PBEsol+D3 gives chalcopyrite AgAlSe2 in I-42d (remark: doubtful: it includes the strain energy of another functional's geometry) a heat of formation of -0.56 eV per atom. SevenNet-0 (machine-learned potential) predicts that IrNiPtCu3 intermetallic in P3m1 (superlattice with a 2 + 2 repeat) has a heat of formation of 0.03 eV per atom. r²SCAN gives zirconium titanium nitride (ZrTiN) in Pmn2_1 (remark: doubtful: it includes the strain energy of another functional's geometry) a heat of formation of -1.39 eV per atom. r²SCAN gives C2HfN2Zr3 in Cmmm (superlattice with a 1 + 1 repeat) a heat of formation of -1.60 eV per atom. SevenNet-l3i5 (machine-learned potential) gives Au2KNaO2Rb4 in P4/mmm (superlattice with a 2 + 2 repeat) a heat of formation of -0.74 eV per atom. r²SCAN gives AsC2PV4 in P-6m2 (superlattice with a 1 + 1 repeat) a heat of formation of -0.73 eV per atom. PET-OMat-S (machine-learned potential) predicts that platinum nickel palladium germanide (Pt2NiPdGe4) in Pm (superlattice with a 2 + 2 repeat) has a heat of formation of -0.41 eV per atom. PBE gives tungsten chromium molybdenum nitride (W2CrMoN4) in P-6m2 (superlattice with a 2 + 2 repeat) a heat of formation of -0.58 eV per atom. PBE gives Cd2Zn2Se2TeS in P3m1 (1 + 1 superlattice) (remark: doubtful: it includes the strain energy of another functional's geometry) a heat of formation of -0.61 eV per atom. r²SCAN+D3(BJ) predicts that a sheet of Bi2Te2S has a heat of formation of -0.30 eV per atom. r²SCAN gives aluminum yttrium oxide (AlYO3) in R-3c (remark: doubtful: it includes the strain energy of another functional's geometry) a heat of formation of -3.60 eV per atom. When AlYO3 (perovskite, Pnma) is measured, the formation enthalpy is -1813.4 kJ/mol (298 K). PET-MAD-S 1.6 (machine-learned potential) gives Nb6AlGa intermetallic in P-4m2 (superlattice with a 2 + 2 repeat) a heat of formation of -0.24 eV per atom. PBEsol gives PtNiSi in F-43m a heat of formation of -0.60 eV per atom. r²SCAN gives C15 CaIr2 (remark: doubtful: it includes the strain energy of another functional's geometry) a heat of formation of -0.52 eV per atom. r²SCAN predicts that CaO6ReScSr in F-43m (superlattice with a 1 + 1 repeat) (remark: doubtful: it includes the strain energy of another functional's geometry) has a heat of formation of -2.87 eV per atom. PET-OMat-S (machine-learned potential) predicts that Br2CsISn perovskite in P4/mmm has a heat of formation of -1.27 eV per atom. PET-OMAD-S (machine-learned potential) gives TaNbW2C2N2 in Pm (2 + 2 superlattice) a heat of formation of -0.75 eV per atom. PBEsol gives AlB2N4Sc in P3m1 (superlattice with a 1 + 1 repeat) a heat of formation of -0.92 eV per atom. WC predicts that AsBa2Br2P in P1 (superlattice with a 3 + 3 repeat) (remark: doubtful: it includes the strain energy of another functional's geometry) has a heat of formation of -1.14 eV per atom. PBE gives tantalum nitride (TaN) in I4_1md a heat of formation of -1.12 eV per atom. Experimentally, TaN (phase not stated) has a formation enthalpy of -252.3 kJ/mol (298 K). revPBE+D3(BJ) gives a two-dimensional (2D) nanosheet of Al2SSe (remark: doubtful: it includes the strain energy of another functional's geometry) a heat of formation of -0.68 eV per atom. PBE predicts that CHfNTi in C2/m (superlattice with a 1 + 1 repeat) has a heat of formation of -1.37 eV per atom. PBE predicts that cesium rubidium oxide (CsRbO2) in Pmmn (superlattice with a 3 + 3 repeat) (remark: doubtful: it includes the strain energy of another functional's geometry) has a heat of formation of -0.92 eV per atom. PBEsol predicts that PSTh in P4/nmm has a heat of formation of -1.65 eV per atom.